hydroxyl-terminated monoclinic HfO$_{2}$ ($\bar{1}$11) (terminal OH: 2.3 nm⁻², bridging OH: 2.3 nm⁻², H$_{2}$O: 2.3 nm⁻²), Cl atom (no bond to the surface; accepting 3 H bonds from O) of reacted SiCl4 (split into Cl3Si (on Hf and O) and Cl (with no bond to the surface)), areal coverage of 0.76 per square nanometer by PBEsol ΔSCF on r2SCAN+rVV10 geometries (remark: not checked against measurements; other products may be lower) -> Cl 2p3/2 XPS chemical shift referenced to the Cl atom bonded to Si in the free SiCl$_{4}$ molecule -4.34 eV